DFT results

With the learned potential PET-MAD, at its own relaxed structure and not DFT's, we obtain for HgThTa2O8 (P2) a volume in a learned potential, at its own relaxed structure of 13.21 Å³ per atom, a formation energy in a learned potential, at its own relaxed structures of -2.914 eV per atom and an energy above rivals in a learned potential, at its own relaxed structures of 30 meV per atom.

With the learned potential PET-MAD, at its own relaxed structure and not DFT's, we obtain for RaSrLaI₇ (radium strontium lanthanum iodide) (C2/m) a volume in a learned potential, at its own relaxed structure of 76.82 Å³ per atom and a formation energy in a learned potential, at its own relaxed structures of -1.856 eV per atom.